Crystal; Symmetry; Method; Remark; Result
orthorhombic CuDy2O5Sr; Pnma; HSE06; 4f moments left out; max. abs. magnetic moment per Cu atom (within atomic spheres) 0.71 μ_B
tetragonal AgCaF6Mg; P42nm; HSE06; -; max. abs. magnetic moment per Ag atom (within atomic spheres) 0.65 μ_B
orthorhombic Ba2Cu3O5; Cmmm; HSE06; -; max. abs. magnetic moment per Cu atom (within atomic spheres) 0.66 μ_B
KNa2MnBr6; P1; HSE06; -; max. abs. magnetic moment per Mn atom (within atomic spheres) 4.00 μ_B
monoclinic Cl6Cu2NaRb2; C2/m; HSE06; -; max. abs. magnetic moment per Cu atom (within atomic spheres) 0.35 μ_B
tetragonal Cl10Mn3Tl4; I4/mmm; HSE06; -; max. abs. magnetic moment per Mn atom (within atomic spheres) 4.43 μ_B
orthorhombic As2Ni3O8; Cmce; HSE06; -; max. abs. magnetic moment per Ni atom (within atomic spheres) 1.73 μ_B
CaAg(CO3)2; C2/c; HSE06; -; max. abs. magnetic moment per Ag atom (within atomic spheres) 0.46 μ_B